A surface Hf atom (bonded to 6 O, and to O of the adsorbate; 1.6 Å below the adsorbate-free surface's top heavy atom; one of 2 alike) beside the adsorbed product of the step O-Hf(OMe)3* + H2O → O-Hf(OH)(OMe)2* + MeOH (earlier: Hf(OMe)4 monomer binds at O-H and loses OMe as MeOH) on hydroxylated m-HfO2(-111) slab with 2.3 singly coordinated and 2.3 bridge-bonded OH groups per nm² of surface (at a coverage of 0.76/nm²) was studied in r2SCAN ΔSCF on r2SCAN+rVV10 geometries (remark: its lab check passed, but had no case like this; its calibration, in a metal, may not carry over; the product may have lower forms; less sure for a transition metal in a compound), where its core-level Hf 4f7/2 binding energy (from the vacuum level of the adsorbate-free surface, calibrated to one measured line) equals 21.50 eV.